Calculated properties

r2SCAN predicts that monoclinic ordered TlBr0.8I0.2 [C2/m, #12] (remark: doubtful) has a me* of 0.32 mₑ. r²SCAN+D3(BJ) gives triclinic C6H8B2O4 [P-1, #2] a me* of 1.33 mₑ.